Lead replacing indium (Pb_In) in Ca5In (#123) (substitution level 1/4) was studied in r2SCAN+rVV10 (remark: doubtful), where its substitution energy equals -0.29 eV.